According to r2SCAN+rVV10, AlCl3 adsorbed on bare rutile SnO2(110) (coverage 0.78 per nm², intact) (remark: partly dissociated, with a bond stretched by over 18%) has a shortest adsorbate–surface Cl–Sn distance of 2.47 Å, a shortest adsorbate–surface Al–O distance of 1.90 Å and a largest change in d(Al–Cl) from the free to the adsorbed molecule of 0.399 Å.